[PET-OMat-S (machine-learned potential)] CoPtIr2Si5 in P3m1 (remark: without LO-TO splitting): top optical phonon = 381 cm-1
[MACE-MPA-0 (machine-learned potential)] tetragonal niobium silicide (Nb8Si) in I4/mmm, tetragonal (remark: without LO-TO splitting): top optical phonon = 309 cm-1
[PET-OMat-S+D3(BJ) (machine-learned potential)] monoclinic C4H3N3 in Pc, monoclinic, at 6 GPa (remark: without LO-TO splitting): top optical phonon = 3226 cm-1
[MACE-MPA-0 (machine-learned potential)] Zr8NiRuGa2 in P422 (remark: without LO-TO splitting): top optical phonon = 183 cm-1
[PET-OMat-S (machine-learned potential)] tetragonal zirconium cobalt germanide (ZrCo2Ge3) in I4/mmm, tetragonal (remark: without LO-TO splitting): top optical phonon = 341 cm-1
[PET-OMat-S (machine-learned potential)] rhombohedral NbSiC2 in R3m, rhombohedral (remark: without LO-TO splitting): top optical phonon = 703 cm-1
[PET-OMat-S (machine-learned potential)] orthorhombic cobalt nickel silicide (CoNi5Si6) in Pmm2, orthorhombic (remark: without LO-TO splitting): top optical phonon = 416 cm-1
[PET-OMAD-S (machine-learned potential)] hexagonal intermetallic Sc3RuIr2Al3 in P-62m, hexagonal (remark: without LO-TO splitting): top optical phonon = 352 cm-1
[MACE-MPA-0 (machine-learned potential)] La8AsP3Sb4 in I4/mmm (remark: without LO-TO splitting): top optical phonon = 200 cm-1
[PET-OMAD-S (machine-learned potential)] rhombohedral In3Al4AsBi6 in R3m, rhombohedral (remark: without LO-TO splitting): top optical phonon = 294 cm-1
[PET-MAD-S 1.6+D3(BJ) (machine-learned potential)] triclinic C6H22Br4N2Sn in P-1, triclinic (remark: without LO-TO splitting): top optical phonon = 3171 cm-1
[PET-OMat-S (machine-learned potential)] rhombohedral intermetallic HfZr3Zn2Al6 in R3m, rhombohedral (remark: without LO-TO splitting): top optical phonon = 459 cm-1